{"formula": "ScAgGa", "sg": "P-6m2", "xc": "MACE-MPA-0 (machine-learned potential)", "E_form [eV atom⁻¹]": -0.45}
{"formula": "Ba2SrAu", "sg": "Pmmn", "xc": "DFT (PBEsol)", "E_form [eV atom⁻¹]": -0.34}
{"formula": "CdHgZn2S4", "sg": "I-42m", "xc": "DFT (r2SCAN)", "E_form [eV atom⁻¹]": -0.72}
{"formula": "Ga6AlP6Sb", "sg": "R3m", "xc": "GAM", "remark": "doubtful: it includes the strain energy of another functional's geometry", "E_form [eV atom⁻¹]": -0.23}
{"formula": "ordered Ba0.5Sr0.5In", "sg": "R3m", "xc": "DFT (PBEsol)", "E_form [eV atom⁻¹]": -0.35}
{"formula": "Mg3Y3PtAuAl", "sg": "P-6", "xc": "MACE-MPA-0 (machine-learned potential)", "E_form [eV atom⁻¹]": -0.67}
{"formula": "WTiSSe2Te", "sg": "P3m1", "xc": "rev-vdW-DF2", "E_form [eV atom⁻¹]": -0.72}
{"formula": "Nb3WS6", "sg": "R3", "xc": "DFT (r2SCAN)", "remark": "doubtful: it includes the strain energy of another functional's geometry", "E_form [eV atom⁻¹]": -1.00}